Relaxed structures from a DFT study of the etch step (*Ge)2(*GeH)Ge• + CH3F(g) → (*Ge)2(*GeH)GeF + CH3(g) (the dangling bond taking F from CH3F) on Ge(100)-(2×1), with one H on each dimer atom

They can include metastable forms, forms that only their symmetry keeps from distorting, and reference structures, such as a clean host or a free molecule. Many lattices were held, and may come from another functional. Learned potentials proposed many of the starting structures, and made any amorphous part.

A slab (1 C, 1 F, 56 Ge and 26 H atoms, net moment 1 μB), relaxed in r2SCAN+rVV10 with the first 32 atoms held:
84
Lattice="11.3135 0 0 0 11.3135 0 0 0 27.5" pbc="T T F"
H 3.677 0.849 6.007
H 9.331 0.846 6
H 4.808 1.98 6.007
H 10.467 1.982 6
H 0.846 3.674 6
H 6.505 3.677 6.007
H 1.982 4.811 6
H 7.637 4.808 6.007
H 3.674 6.503 6
H 9.334 6.505 6.007
H 4.811 7.639 6
H 10.465 7.637 6.007
H 0.849 9.334 6.007
H 6.503 9.331 6
H 1.98 10.465 6.007
H 7.639 10.467 6
Ge 2.828 0 6.937
Ge 8.485 0 6.937
Ge 0 2.828 6.937
Ge 5.657 2.828 6.937
Ge 2.828 5.657 6.937
Ge 8.485 5.657 6.937
Ge 0 8.485 6.937
Ge 5.657 8.485 6.937
Ge 1.414 1.414 8.352
Ge 7.071 1.414 8.352
Ge 4.243 4.243 8.352
Ge 9.899 4.243 8.352
Ge 1.414 7.071 8.352
Ge 7.071 7.071 8.352
Ge 4.243 9.899 8.352
Ge 9.899 9.899 8.352
Ge 11.289 0.024 9.762
Ge 2.811 2.848 9.765
Ge 8.504 2.809 9.766
Ge 0.023 5.635 9.762
Ge 5.633 5.68 9.765
Ge 2.853 8.461 9.763
Ge 8.466 8.504 9.763
Ge 5.678 11.293 9.761
Ge 4.25 1.419 11.1
Ge 7.066 4.244 11.099
Ge 9.901 7.069 11.096
Ge 1.416 9.9 11.087
Ge 9.898 1.416 11.263
Ge 1.422 4.247 11.259
Ge 4.241 7.069 11.268
Ge 7.069 9.896 11.255
Ge 2.831 0 12.453
Ge 5.662 2.838 12.478
Ge 8.484 5.648 12.465
Ge 0.011 8.48 12.454
Ge 0.009 2.831 12.718
Ge 2.831 5.657 12.739
Ge 5.658 8.484 12.725
Ge 8.481 11.309 12.717
Ge 1.503 1.337 14.012
Ge 6.998 1.489 14.022
Ge 4.33 4.184 14.049
Ge 9.831 4.321 14.018
Ge 7.14 6.986 14.025
Ge 1.335 7.151 14.028
Ge 9.986 9.819 14.001
Ge 4.165 9.984 14.015
Ge 5.125 0.535 15.278
Ge 3.358 2.307 15.282
Ge 7.977 3.344 15.279
Ge 6.197 5.128 15.331
Ge 10.778 6.192 15.278
Ge 9.015 7.962 15.259
Ge 2.299 9.022 15.274
Ge 0.532 10.788 15.265
F 2.725 5.638 16.581
H 5.505 0.147 16.727
H 2.967 2.666 16.735
H 8.387 2.939 16.716
H 11.114 5.806 16.737
H 8.65 8.361 16.709
H 2.675 8.672 16.733
H 0.148 11.167 16.716
C 2.605 5.934 17.94
H 1.677 6.489 18.09
H 3.463 6.54 18.236
H 2.585 4.995 18.496

A slab (1 C, 1 F, 56 Ge and 26 H atoms, net moment 1 μB), relaxed in r2SCAN+rVV10 with the first 32 atoms held:
84
Lattice="11.3135 0 0 0 11.3135 0 0 0 27.5" pbc="T T F"
H 3.677 0.849 6.007
H 9.331 0.846 6
H 4.808 1.98 6.007
H 10.467 1.982 6
H 0.846 3.674 6
H 6.505 3.677 6.007
H 1.982 4.811 6
H 7.637 4.808 6.007
H 3.674 6.503 6
H 9.334 6.505 6.007
H 4.811 7.639 6
H 10.465 7.637 6.007
H 0.849 9.334 6.007
H 6.503 9.331 6
H 1.98 10.465 6.007
H 7.639 10.467 6
Ge 2.828 0 6.937
Ge 8.485 0 6.937
Ge 0 2.828 6.937
Ge 5.657 2.828 6.937
Ge 2.828 5.657 6.937
Ge 8.485 5.657 6.937
Ge 0 8.485 6.937
Ge 5.657 8.485 6.937
Ge 1.414 1.414 8.352
Ge 7.071 1.414 8.352
Ge 4.243 4.243 8.352
Ge 9.899 4.243 8.352
Ge 1.414 7.071 8.352
Ge 7.071 7.071 8.352
Ge 4.243 9.899 8.352
Ge 9.899 9.899 8.352
Ge 11.29 0.023 9.76
Ge 8.503 2.808 9.767
Ge 2.808 2.853 9.765
Ge 0.024 5.634 9.762
Ge 5.632 5.678 9.762
Ge 2.85 8.46 9.764
Ge 8.464 8.506 9.762
Ge 5.677 11.298 9.763
Ge 4.245 1.425 11.102
Ge 7.062 4.242 11.1
Ge 9.903 7.071 11.093
Ge 1.412 9.899 11.089
Ge 9.902 1.416 11.262
Ge 1.418 4.246 11.264
Ge 4.238 7.061 11.266
Ge 7.07 9.902 11.253
Ge 5.643 2.848 12.491
Ge 8.488 5.653 12.457
Ge 0.003 8.485 12.462
Ge 2.829 11.311 12.452
Ge 0.01 2.83 12.722
Ge 2.82 5.656 12.746
Ge 5.653 8.485 12.709
Ge 8.486 11.311 12.715
Ge 1.498 1.327 14.014
Ge 6.994 1.484 14.013
Ge 9.832 4.324 14.017
Ge 7.161 7.016 14.004
Ge 1.329 7.159 14.037
Ge 9.978 9.822 14.012
Ge 4.162 9.973 14.006
Ge 4.282 4.159 14.089
Ge 6.239 5.108 15.233
Ge 5.144 0.502 15.274
Ge 3.363 2.243 15.308
Ge 7.993 3.322 15.277
Ge 10.769 6.198 15.289
Ge 9.012 7.968 15.281
Ge 2.293 9.037 15.281
Ge 0.52 10.793 15.277
H 5.528 0.115 16.72
H 8.346 2.975 16.74
H 11.111 5.829 16.748
H 8.624 8.352 16.725
H 2.68 8.693 16.738
H 0.142 11.174 16.726
H 2.975 2.521 16.773
H 2.87 6.401 16.828
F 5.95 5.574 16.917
H 1.949 4.797 17.102
C 2.862 5.372 17.159
H 3.731 4.972 17.659

A slab (1 C, 1 F, 56 Ge and 26 H atoms, net moment 1 μB), relaxed in r2SCAN+rVV10 with the first 32 atoms held:
84
Lattice="11.3135 0 0 0 11.3135 0 0 0 27.5" pbc="T T F"
H 3.677 0.849 6.007
H 9.331 0.846 6
H 4.808 1.98 6.007
H 10.467 1.982 6
H 0.846 3.674 6
H 6.505 3.677 6.007
H 1.982 4.811 6
H 7.637 4.808 6.007
H 3.674 6.503 6
H 9.334 6.505 6.007
H 4.811 7.639 6
H 10.465 7.637 6.007
H 0.849 9.334 6.007
H 6.503 9.331 6
H 1.98 10.465 6.007
H 7.639 10.467 6
Ge 2.828 0 6.937
Ge 8.485 0 6.937
Ge 0 2.828 6.937
Ge 5.657 2.828 6.937
Ge 2.828 5.657 6.937
Ge 8.485 5.657 6.937
Ge 0 8.485 6.937
Ge 5.657 8.485 6.937
Ge 1.414 1.414 8.352
Ge 7.071 1.414 8.352
Ge 4.243 4.243 8.352
Ge 9.899 4.243 8.352
Ge 1.414 7.071 8.352
Ge 7.071 7.071 8.352
Ge 4.243 9.899 8.352
Ge 9.899 9.899 8.352
Ge 11.291 0.024 9.763
Ge 2.809 2.848 9.765
Ge 8.506 2.807 9.767
Ge 0.022 5.633 9.762
Ge 5.634 5.681 9.764
Ge 2.852 8.462 9.763
Ge 8.463 8.504 9.764
Ge 5.679 11.292 9.762
Ge 4.244 1.413 11.1
Ge 7.068 4.247 11.098
Ge 9.899 7.069 11.096
Ge 1.416 9.901 11.089
Ge 9.9 1.414 11.264
Ge 1.416 4.241 11.261
Ge 4.245 7.074 11.266
Ge 7.071 9.899 11.261
Ge 5.666 2.831 12.47
Ge 8.484 5.648 12.471
Ge 0.001 8.488 12.452
Ge 2.829 11.31 12.462
Ge 0.004 2.827 12.726
Ge 2.827 5.661 12.724
Ge 5.655 8.493 12.734
Ge 8.483 11.311 12.726
Ge 1.495 1.331 14.018
Ge 6.992 1.49 14.029
Ge 4.319 4.178 14.027
Ge 9.825 4.317 14.028
Ge 7.14 6.994 14.032
Ge 1.333 7.159 14.011
Ge 9.986 9.821 14.015
Ge 4.157 9.983 14.035
Ge 5.118 0.544 15.291
Ge 3.351 2.309 15.276
Ge 7.961 3.352 15.286
Ge 6.18 5.132 15.313
Ge 10.792 6.185 15.279
Ge 9.025 7.953 15.271
Ge 2.293 9.01 15.293
Ge 0.53 10.784 15.285
H 5.947 8.885 16.603
H 5.495 0.191 16.746
H 2.966 2.689 16.724
H 8.352 2.962 16.731
H 11.173 5.817 16.731
H 8.666 8.332 16.728
H 2.655 8.613 16.738
H 0.141 11.168 16.731
C 5.935 8.74 17.688
H 6.002 7.675 17.922
H 6.762 9.286 18.147
F 4.739 9.238 18.192

A slab (1 C, 1 F, 56 Ge and 26 H atoms, net moment 1 μB), relaxed in r2SCAN+rVV10 with the first 32 atoms held:
84
Lattice="11.3135 0 0 0 11.3135 0 0 0 27.5" pbc="T T F"
H 3.677 0.849 6.007
H 9.331 0.846 6
H 4.808 1.98 6.007
H 10.467 1.982 6
H 0.846 3.674 6
H 6.505 3.677 6.007
H 1.982 4.811 6
H 7.637 4.808 6.007
H 3.674 6.503 6
H 9.334 6.505 6.007
H 4.811 7.639 6
H 10.465 7.637 6.007
H 0.849 9.334 6.007
H 6.503 9.331 6
H 1.98 10.465 6.007
H 7.639 10.467 6
Ge 2.828 0 6.937
Ge 8.485 0 6.937
Ge 0 2.828 6.937
Ge 5.657 2.828 6.937
Ge 2.828 5.657 6.937
Ge 8.485 5.657 6.937
Ge 0 8.485 6.937
Ge 5.657 8.485 6.937
Ge 1.414 1.414 8.352
Ge 7.071 1.414 8.352
Ge 4.243 4.243 8.352
Ge 9.899 4.243 8.352
Ge 1.414 7.071 8.352
Ge 7.071 7.071 8.352
Ge 4.243 9.899 8.352
Ge 9.899 9.899 8.352
Ge 11.289 0.023 9.762
Ge 2.809 2.849 9.765
Ge 8.506 2.807 9.765
Ge 0.022 5.634 9.763
Ge 5.633 5.681 9.764
Ge 2.851 8.462 9.763
Ge 8.465 8.504 9.766
Ge 5.681 11.29 9.763
Ge 4.244 1.414 11.097
Ge 7.069 4.246 11.095
Ge 9.899 7.068 11.099
Ge 1.413 9.9 11.088
Ge 9.899 1.414 11.264
Ge 1.416 4.243 11.261
Ge 4.246 7.076 11.267
Ge 7.07 9.895 11.263
Ge 5.667 2.83 12.467
Ge 8.481 5.649 12.471
Ge 0.001 8.487 12.458
Ge 2.827 11.31 12.456
Ge 0.002 2.829 12.725
Ge 2.83 5.66 12.725
Ge 5.657 8.487 12.737
Ge 8.483 11.31 12.725
Ge 1.494 1.333 14.013
Ge 6.992 1.489 14.028
Ge 4.328 4.18 14.027
Ge 9.823 4.318 14.025
Ge 7.139 6.988 14.039
Ge 1.334 7.154 14.019
Ge 9.982 9.819 14.018
Ge 4.16 9.985 14.022
Ge 5.117 0.536 15.282
Ge 3.354 2.307 15.269
Ge 7.962 3.35 15.287
Ge 6.183 5.132 15.331
Ge 10.786 6.187 15.282
Ge 9.017 7.953 15.277
Ge 2.299 9.02 15.28
Ge 0.529 10.786 15.281
F 5.679 8.563 16.408
H 5.488 0.175 16.74
H 2.966 2.681 16.72
H 8.362 2.95 16.728
H 11.168 5.808 16.733
H 8.66 8.336 16.733
H 2.665 8.641 16.736
H 0.147 11.169 16.73
C 5.814 8.543 17.798
H 6.309 7.612 18.08
H 6.417 9.403 18.096
H 4.818 8.601 18.24

A slab (1 C, 1 F, 56 Ge and 26 H atoms, net moment 1 μB), relaxed in r2SCAN+rVV10 with the first 32 atoms held:
84
Lattice="11.3135 0 0 0 11.3135 0 0 0 27.5" pbc="T T F"
H 3.677 0.849 6.007
H 9.331 0.846 6
H 4.808 1.98 6.007
H 10.467 1.982 6
H 0.846 3.674 6
H 6.505 3.677 6.007
H 1.982 4.811 6
H 7.637 4.808 6.007
H 3.674 6.503 6
H 9.334 6.505 6.007
H 4.811 7.639 6
H 10.465 7.637 6.007
H 0.849 9.334 6.007
H 6.503 9.331 6
H 1.98 10.465 6.007
H 7.639 10.467 6
Ge 2.828 0 6.937
Ge 8.485 0 6.937
Ge 0 2.828 6.937
Ge 5.657 2.828 6.937
Ge 2.828 5.657 6.937
Ge 8.485 5.657 6.937
Ge 0 8.485 6.937
Ge 5.657 8.485 6.937
Ge 1.414 1.414 8.352
Ge 7.071 1.414 8.352
Ge 4.243 4.243 8.352
Ge 9.899 4.243 8.352
Ge 1.414 7.071 8.352
Ge 7.071 7.071 8.352
Ge 4.243 9.899 8.352
Ge 9.899 9.899 8.352
Ge 11.29 0.024 9.763
Ge 2.81 2.849 9.765
Ge 8.506 2.808 9.767
Ge 0.023 5.633 9.762
Ge 5.633 5.681 9.764
Ge 2.852 8.462 9.763
Ge 8.465 8.504 9.765
Ge 5.68 11.29 9.762
Ge 4.246 1.413 11.098
Ge 7.069 4.247 11.099
Ge 9.9 7.068 11.098
Ge 1.415 9.9 11.088
Ge 9.899 1.415 11.266
Ge 1.415 4.241 11.261
Ge 4.244 7.072 11.266
Ge 7.072 9.898 11.261
Ge 2.827 0 12.458
Ge 5.668 2.828 12.47
Ge 8.485 5.649 12.472
Ge 0.003 8.487 12.456
Ge 0.003 2.829 12.73
Ge 2.826 5.659 12.726
Ge 5.657 8.489 12.729
Ge 8.485 11.311 12.728
Ge 1.496 1.331 14.019
Ge 6.995 1.489 14.034
Ge 4.32 4.174 14.025
Ge 9.824 4.32 14.033
Ge 7.143 6.998 14.032
Ge 1.333 7.156 14.018
Ge 9.986 9.817 14.016
Ge 4.161 9.985 14.02
Ge 5.123 0.532 15.29
Ge 3.357 2.302 15.278
Ge 7.955 3.359 15.288
Ge 6.175 5.139 15.313
Ge 10.782 6.195 15.284
Ge 9.013 7.964 15.283
Ge 2.301 9.016 15.284
Ge 0.53 10.784 15.284
H 5.497 0.149 16.74
H 2.97 2.685 16.726
H 8.341 2.978 16.738
H 11.17 5.817 16.734
H 8.636 8.355 16.729
H 2.685 8.627 16.73
H 0.146 11.165 16.733
H 8.798 6.037 18.14
H 7.184 5.336 18.476
C 7.946 6.037 18.825
F 7.397 7.313 18.854
H 8.272 5.773 19.833

A slab (1 C, 1 F, 56 Ge and 26 H atoms, net moment 1 μB), relaxed in r2SCAN+rVV10 with the first 32 atoms held:
84
Lattice="11.3135 0 0 0 11.3135 0 0 0 27.5" pbc="T T F"
H 3.677 0.849 6.007
H 9.331 0.846 6
H 4.808 1.98 6.007
H 10.467 1.982 6
H 0.846 3.674 6
H 6.505 3.677 6.007
H 1.982 4.811 6
H 7.637 4.808 6.007
H 3.674 6.503 6
H 9.334 6.505 6.007
H 4.811 7.639 6
H 10.465 7.637 6.007
H 0.849 9.334 6.007
H 6.503 9.331 6
H 1.98 10.465 6.007
H 7.639 10.467 6
Ge 2.828 0 6.937
Ge 8.485 0 6.937
Ge 0 2.828 6.937
Ge 5.657 2.828 6.937
Ge 2.828 5.657 6.937
Ge 8.485 5.657 6.937
Ge 0 8.485 6.937
Ge 5.657 8.485 6.937
Ge 1.414 1.414 8.352
Ge 7.071 1.414 8.352
Ge 4.243 4.243 8.352
Ge 9.899 4.243 8.352
Ge 1.414 7.071 8.352
Ge 7.071 7.071 8.352
Ge 4.243 9.899 8.352
Ge 9.899 9.899 8.352
Ge 11.29 0.023 9.762
Ge 2.809 2.85 9.765
Ge 8.506 2.808 9.767
Ge 0.023 5.634 9.762
Ge 5.633 5.681 9.764
Ge 2.852 8.462 9.763
Ge 8.465 8.503 9.765
Ge 5.679 11.291 9.761
Ge 4.245 1.414 11.097
Ge 7.067 4.246 11.098
Ge 9.901 7.068 11.098
Ge 1.414 9.899 11.088
Ge 9.901 1.415 11.264
Ge 1.417 4.245 11.261
Ge 4.242 7.072 11.268
Ge 7.07 9.897 11.258
Ge 5.665 2.83 12.47
Ge 8.485 5.647 12.47
Ge 0.004 8.484 12.455
Ge 2.828 11.312 12.455
Ge 0.005 2.831 12.725
Ge 2.828 5.658 12.733
Ge 5.657 8.487 12.73
Ge 8.483 11.31 12.721
Ge 1.496 1.332 14.014
Ge 6.996 1.488 14.025
Ge 4.326 4.175 14.034
Ge 9.825 4.319 14.028
Ge 7.138 6.985 14.032
Ge 1.332 7.156 14.022
Ge 9.983 9.819 14.009
Ge 4.156 9.981 14.021
Ge 5.123 0.533 15.281
Ge 3.355 2.302 15.279
Ge 7.965 3.347 15.286
Ge 6.185 5.124 15.327
Ge 10.783 6.191 15.286
Ge 9.015 7.959 15.27
Ge 2.291 9.02 15.287
Ge 0.526 10.788 15.276
H 5.482 8.313 16.594
H 5.501 0.149 16.732
H 2.969 2.668 16.729
H 8.365 2.945 16.725
H 11.163 5.82 16.738
H 8.65 8.36 16.721
H 2.66 8.647 16.738
H 0.14 11.171 16.724
C 5.574 8.084 17.661
H 6.482 7.503 17.839
F 4.478 7.325 18.051
H 5.59 9.009 18.242
